Computed values

Crystal; Symmetry; Case; Theory; Percentage of magnetic-ion-derived states at the poorer edge of the DMFT gap Eg, reported as 0 if Eg is zero or set by a wide band [%]
Ti₄MnBi₂; I4/mcm; double counting: fixed, kelvin: 600; r2SCAN+DMFT at 600 K with a fixed double counting; 0.00
Co₅Ga; C2/m; double counting: fixed, kelvin: 300; r2SCAN+DMFT at 300 K with a fixed double counting; 0.00
LaCoNi₄; Cmmm; double counting: fixed, kelvin: 600; r2SCAN+DMFT at 600 K with a fixed double counting; 0.00
Co₁₃Ir₂; P-1; double counting: fixed, kelvin: 600; r2SCAN+DMFT at 600 K with a fixed double counting; 0.00
Fe4Co; I4/mmm; double counting: fixed, kelvin: 600; r2SCAN+DMFT at 600 K with a fixed double counting; 0.00
Ti₅Te₈; C2/m; double counting: fixed, kelvin: 600; r2SCAN+DMFT at 600 K with a fixed double counting; 0.00